Computed values

perovskite BaZrO3 with 1 In and 1 Nb both substituting for Zr per 8 formula units, lowest-energy arrangement identified, zero stress, space group P-1 | r²SCAN+rVV10 (remark: not checked against measurements; its symmetry isn't settled) | mean bond distance around In 2.151 Å | shortest In–ligand distance 2.121 Å | In-site ECoN 5.9 | largest deviation of In from its ideal lattice site 0.00 Å | largest deviation of O from its ideal lattice site 0.14 Å